Simulation summary

compound, symmetry, system, theory, remark, result
HfTiNb2C2N2, P3m1, 1 + 1 superlattice, AM05, -, DOS within ~0.4 eV of EF 0.266 states/eV per atom
Zr6AlSn, "Pm-3, No. 200", -, DFT (PBEsol), -, DOS within ~0.4 eV of EF 1.208 states/eV per atom
Pt2NiPdGe4, "Pm, No. 6", "(1,1) superlattice", LDA (VWN), -, DOS within ~0.4 eV of EF 0.316 states/eV per atom
TiMo2RuCN, Imm2, 1 + 1 superlattice, DFT (PBEsol), -, DOS within ~0.4 eV of EF 0.561 states/eV per atom
MoRu2Co, "P-6m2, No. 187", -, DFT (PBE), -, DOS within ~0.4 eV of EF 1.176 states/eV per atom; spin polarization near EF -5.38 %; highest spin moment of any atom 1.340 Bohr magnetons
PdPtGeSi, "P21, No. 4", "(2,2) superlattice", DFT (PBE), -, DOS within ~0.4 eV of EF 0.302 states/eV per atom
MnCoPdNi, "Pmmm, No. 47", -, DFT (PBEsol), -, DOS within ~0.4 eV of EF 1.216 states/eV per atom; spin polarization near EF -8.27 %; highest spin moment of any atom 3.129 Bohr magnetons
YPtZn, "I4mm, No. 107", -, PW91, -, DOS within ~0.4 eV of EF 0.404 states/eV per atom
CoIrAl2, "P4/mmm, No. 123", -, DFT (PBE), -, DOS within ~0.4 eV of EF 0.345 states/eV per atom
NaLiTe2, "P3m1, No. 156", -, DFT (PBEsol), -, DOS within ~0.4 eV of EF 0.120 states/eV per atom
Nb2SSeTe2, "P3m1, No. 156", -, DFT-LDA, doubtful, DOS within ~0.4 eV of EF 0.772 states/eV per atom
anti-rutile Ti2N, -, -, DFT (PBEsol), -, DOS within ~0.4 eV of EF 0.524 states/eV per atom
TaSF2, "P4/mmm, No. 123", -, r²SCAN+rVV10, doubtful, DOS within ~0.4 eV of EF 0.441 states/eV per atom
ZrTi, "P-3m1, No. 164", "(4,4) superlattice", DFT (PBEsol), -, DOS within ~0.4 eV of EF 1.224 states/eV per atom
NbWMo, "Fmm2, No. 42", -, r²SCAN+rVV10, -, DOS within ~0.4 eV of EF 0.471 states/eV per atom
ZrWGe2Si2, "Amm2, No. 38", -, DFT (PBE), -, DOS within ~0.4 eV of EF 0.365 states/eV per atom
FeRuCo2Ni2, Pm, 1 + 1 superlattice, DFT (r2SCAN), -, DOS within ~0.4 eV of EF 1.060 states/eV per atom; spin polarization near EF -56.61 %; highest spin moment of any atom 2.866 Bohr magnetons
HfTiH4, P4/mmm, 1 + 1 superlattice, TPSS, -, DOS within ~0.4 eV of EF 0.304 states/eV per atom
HfTiN2, "C2/m, No. 12", -, DFT (PBE), -, DOS within ~0.4 eV of EF 0.390 states/eV per atom
InAuB2C2, "P-3m1, No. 164", -, vdW-DF-cx, -, DOS within ~0.4 eV of EF 0.337 states/eV per atom
Heusler Co2MnSb, Fm-3m, -, DFT (r2SCAN), -, DOS within ~0.4 eV of EF 0.214 states/eV per atom; spin polarization near EF 87.92 %; highest spin moment of any atom 3.660 Bohr magnetons
HfTiWMoSi4, "Pm, No. 6", "(2,2) superlattice", DFT-LDA, -, DOS within ~0.4 eV of EF 0.488 states/eV per atom
CoCu, "P4/mmm, No. 123", "(3,3) superlattice", DFT (PBEsol), -, DOS within ~0.4 eV of EF 0.868 states/eV per atom; spin polarization near EF -62.90 %; highest spin moment of any atom 1.732 Bohr magnetons
CoCuAl2, "P21, No. 4", -, DFT-LDA, -, DOS within ~0.4 eV of EF 0.394 states/eV per atom